compound; space group; system; theory; work function Φ [eV]
tetragonal Ti2TaNi(110) surface; P4/mmm, #123; slab thickness = 8.4 Å; r2SCAN meta-GGA; 4.27